Simulation summary

Compound, System, Functional, Remark, Result
vacuum-separated Hf0.5Zr0.5O2 (100) slab containing 6 cation planes and constructed from the non-centrosymmetric orthorhombic structure (space group Pca2_1), "c-axis polar, Hf and Zr planes alternating, 1×2 supercell, no adsorbates, 2 Lu replacing Hf plus 1 O vacancy per 51 Å² cell, dopants in the mid-film layers", r2SCAN+rVV10, not checked against measurements; includes a rearrangement of a face; its sign can depend on which middle layer the dopants took, change on doping in the vacuum-level step (face with the higher vacuum level before doping minus face with the lower vacuum level before doping) -0.38 eV
vacuum-separated ZrO2 (001) slab containing 6 cation planes and constructed from the non-centrosymmetric orthorhombic structure (space group Pca2_1), "P ∥ c, 1×2 supercell of area 53 Å², 2 OH⁻/H⁺ adsorbate pairs on the +/− polar faces, 2 Y on Zr sites plus 1 V_O, dopants in the first cation layer at the + face", r2SCAN on r2SCAN+rVV10 geometries, not checked against measurements; includes a lasting rearrangement of the host; sensitive to the arrangement of H, change on doping in the vacuum-level step (polarization's positive face minus polarization's negative face) 0.20 eV
M-phase (P21/c) HfO2 (-111) film with 6 layers of metal ions and vacuum on both sides, "2 H2O adsorbed on each face and 2 Al for Hf with 1 V_O, all per 44 Å² cell, dopants in the subsurface (second) cation layer", PBEsol on r2SCAN+rVV10 geometries, not checked against measurements; sensitive to the arrangement of H, change on doping in the vacuum-level step (face near the dopants minus far face) -0.37 eV
vacuum-separated Hf0.5Zr0.5O2 (001) slab containing 6 cation planes and constructed from the non-centrosymmetric orthorhombic structure (space group Pca2_1), "polar axis c, Hf and Zr in alternate planes, 1×2 cell, with 2 × (OH⁻ added on the positive face and H⁺ added on the negative face), doped with 1 Ta for Hf and 1 N for O per 53 Å² cell, dopants in the middle layers", r2SCAN on r2SCAN+rVV10 geometries, not checked against measurements; sensitive to the arrangement of H; its sign can depend on which middle layer the dopants took, change on doping in the vacuum-level step (polarization's positive face minus polarization's negative face) -0.06 eV
vacuum-separated HfO2 (010) slab containing 6 cation planes and constructed from the non-centrosymmetric orthorhombic structure (space group Pca2_1), "polar axis c, 2×1 cell, bare, 2 La for Hf and 1 O vacancy per 53 Å² cell, dopants in the middle layers", LDA on r2SCAN+rVV10 geometries, not checked against measurements; includes the doped film's leaving its phase; its sign can depend on which middle layer the dopants took, change on doping in the vacuum-level step (face with the higher vacuum level before doping minus face with the lower vacuum level before doping) -1.57 eV
M-phase (P21/c) Hf0.5Zr0.5O2 (-111) film with 6 layers of metal ions and vacuum on both sides, "Hf and Zr in alternate planes, with 2 H2O taken up on each face, doped with 1 Si for Hf per 44 Å² cell, dopants in the outermost cation layer at the face with the higher vacuum level before doping", r2SCAN on r2SCAN+rVV10 geometries, not checked against measurements; includes a lasting rearrangement of the host; sensitive to the arrangement of H, change on doping in the vacuum-level step (face with the higher vacuum level before doping minus face with the lower vacuum level before doping) -0.30 eV
vacuum-separated ZrO2 (111) slab containing 6 cation planes and constructed from the non-centrosymmetric orthorhombic structure (space group Pca2_1), "polar axis c, with 1 × (OH⁻ added on the positive face and H⁺ added on the negative face), doped with 1 Ti for Zr per 46 Å² cell, dopants in the outermost cation layer at the polarization's positive face", r2SCAN+rVV10, not checked against measurements; sensitive to the arrangement of H, change on doping in the vacuum-level step (polarization's positive face minus polarization's negative face) 0.10 eV
vacuum-separated ZrO2 (001) slab containing 6 cation planes and constructed from the non-centrosymmetric orthorhombic structure (space group Pca2_1), "P ∥ c, 1×2 supercell of area 53 Å², 2 OH⁻/H⁺ adsorbate pairs on the +/− polar faces, 2 La on Zr sites plus 1 V_O, dopants in the first cation layer at the − face", PBEsol on r2SCAN+rVV10 geometries, not checked against measurements; sensitive to the arrangement of H, change on doping in the vacuum-level step (polarization's positive face minus polarization's negative face) 0.44 eV
vacuum-separated HfO2 (010) slab containing 6 cation planes and constructed from the non-centrosymmetric orthorhombic structure (space group Pca2_1), "polarization ∥ c, clean 2 × 1 supercell (53 Å²), 1 Si in place of Hf, middle layers", r2SCAN+rVV10, not checked against measurements; its sign can depend on which middle layer the dopants took, change on doping in the vacuum-level step (face with the higher vacuum level before doping minus face with the lower vacuum level before doping) 0.06 eV
a free-standing (001) film of 6 cation layers cut from monoclinic (P21/c) Hf0.5Zr0.5O2, "Hf and Zr in alternate planes, 2×1 cell, bare, doped with 1 Zn for Hf and 1 O vacancy per 53 Å² cell, dopants in the middle layers", r2SCAN on r2SCAN+rVV10 geometries, not checked against measurements; its sign can depend on which middle layer the dopants took, change on doping in the vacuum-level step (face with the higher vacuum level before doping minus face with the lower vacuum level before doping) 0.26 eV
vacuum-separated ZrO2 (111) slab containing 6 cation planes and constructed from the non-centrosymmetric orthorhombic structure (space group Pca2_1), "P ∥ c, 1 × (OH⁻ at +P, H⁺ at −P), 1 Sr_Zr + 1 V_O per 46 Å² cell, dopants in the −P surface cation layer", r2SCAN+rVV10, not checked against measurements; includes a lasting rearrangement of the host; sensitive to the arrangement of H, change on doping in the vacuum-level step (polarization's positive face minus polarization's negative face) 0.78 eV
"free-standing Hf0.5Zr0.5O2 slab (parent phase: tetragonal P42/nmc, orientation: (101), cation layers: 6)", "indexed on a 3.6 × 3.6 × 5.2 Å cell, Hf and Zr in alternate planes, with 2 H2O taken up on each face, doped with 2 Gd for Hf and 1 O vacancy per 45 Å² cell, dopants in the middle layers", PBEsol on r2SCAN+rVV10 geometries, not checked against measurements; sensitive to the arrangement of H; its sign can depend on which middle layer the dopants took, change on doping in the vacuum-level step (face with the higher vacuum level before doping minus face with the lower vacuum level before doping) 0.24 eV
vacuum-separated Hf0.5Zr0.5O2 (111) slab containing 6 cation planes and constructed from the non-centrosymmetric orthorhombic structure (space group Pca2_1), "c polar axis, Hf and Zr ordered in alternate planes, 1×2 lateral cell, 2 pairs of OH⁻ (positive face) and H⁺ (negative face), 2 Y at Hf sites plus 1 O vacancy per 91 Å² cell, dopants in the surface cation layer of the positive face", r2SCAN on r2SCAN+rVV10 geometries, not checked against measurements; includes a lasting rearrangement of the host; sensitive to the arrangement of H, change on doping in the vacuum-level step (polarization's positive face minus polarization's negative face) -0.23 eV
M-phase (P21/c) Hf0.5Zr0.5O2 (-111) film with 6 layers of metal ions and vacuum on both sides, "Hf and Zr in alternate planes, with 2 H2O taken up on each face, doped with 1 Sr for Hf and 1 O vacancy per 44 Å² cell, dopants in the middle layers", r2SCAN on r2SCAN+rVV10 geometries, not checked against measurements; sensitive to the arrangement of H; its sign can depend on which middle layer the dopants took, change on doping in the vacuum-level step (face with the higher vacuum level before doping minus face with the lower vacuum level before doping) -0.11 eV
vacuum-separated ZrO2 (001) slab containing 6 cation planes and constructed from the non-centrosymmetric orthorhombic structure (space group Pca2_1), "Ps ∥ c, 1×2, 2 OH⁻ added on the face the polarization points toward and 2 H⁺ on the opposite face, 1 Al for Zr with 1 F for O per 53 Å² cell, dopants in the middle of the film", r2SCAN on r2SCAN+rVV10 geometries, not checked against measurements; includes a rearrangement of a face; sensitive to the arrangement of H; its sign can depend on which middle layer the dopants took, change on doping in the vacuum-level step (polarization's positive face minus polarization's negative face) -1.47 eV
M-phase (P21/c) HfO2 (-111) film with 6 layers of metal ions and vacuum on both sides, "2 H2O adsorbed on each face and 2 Gd for Hf with 1 V_O, all per 44 Å² cell, dopants in the subsurface (second) cation layer", LDA on r2SCAN+rVV10 geometries, not checked against measurements; sensitive to the arrangement of H, change on doping in the vacuum-level step (face near the dopants minus far face) -0.36 eV
vacuum-separated Hf0.5Zr0.5O2 (100) slab containing 6 cation planes and constructed from the non-centrosymmetric orthorhombic structure (space group Pca2_1), "c-axis polar, Hf and Zr planes alternating, 1×2 supercell, no adsorbates, 1 Be replacing Hf plus 1 O vacancy per 51 Å² cell, dopants in the mid-film layers", PBEsol on r2SCAN+rVV10 geometries, not checked against measurements; the doped film is only metastable; includes a rearrangement of a face; its sign can depend on which middle layer the dopants took, change on doping in the vacuum-level step (face with the higher vacuum level before doping minus face with the lower vacuum level before doping) 0.55 eV
a free-standing (-111) film of 6 cation layers cut from monoclinic (P21/c) Hf0.5Zr0.5O2, "Hf and Zr in alternate planes, with 2 H2O taken up on each face, doped with 1 Ti for Hf per 44 Å² cell, dopants in the outermost cation layer at the face with the higher vacuum level before doping", LDA on r2SCAN+rVV10 geometries, not checked against measurements; sensitive to the arrangement of H, change on doping in the vacuum-level step (face with the higher vacuum level before doping minus face with the lower vacuum level before doping) 0.11 eV
a free-standing (001) film of 6 cation layers cut from polar orthorhombic (Pca21) HfO2, "polar axis c, 1×2 cell, with 2 × (OH⁻ added on the positive face and H⁺ added on the negative face), doped with 1 Be for Hf and 1 O vacancy per 52 Å² cell, dopants in the middle layers", LDA on r2SCAN+rVV10 geometries, not checked against measurements; includes a rearrangement of a face; sensitive to the arrangement of H; its sign can depend on which middle layer the dopants took, change on doping in the vacuum-level step (polarization's positive face minus polarization's negative face) -1.61 eV
vacuum-separated HfO2 (111) slab containing 6 cation planes and constructed from the non-centrosymmetric orthorhombic structure (space group Pca2_1), "P ∥ c, 1 × (OH⁻ at +P, H⁺ at −P), 2 Y_Hf + 1 V_O per 45 Å² cell, dopants in the −P surface cation layer", PBEsol on r2SCAN+rVV10 geometries, not checked against measurements; includes a lasting rearrangement of the host; sensitive to the arrangement of H, change on doping in the vacuum-level step (polarization's positive face minus polarization's negative face) 0.94 eV